First-principles data

With PBEsol, quasi-harmonic to first order, we obtain for terbium metaborate (C2/c) a PBEsol linear thermal expansion coefficient along the c axis at room temperature of 13.1 ppm/°C.